Compound  Space group  Theory  Result
ScFeRh14 intermetallic  P4/mmm  DFT (r2SCAN)  shortest Rh–Rh distance 2.66 Å; shortest Fe–Rh bond length 2.69 Å; shortest Sc–Rh bond length 2.69 Å
ZrTi2GaN (zirconium titanium gallium nitride)  P4/mmm  DFT (r2SCAN)  ΔH_f -1.07 eV/atom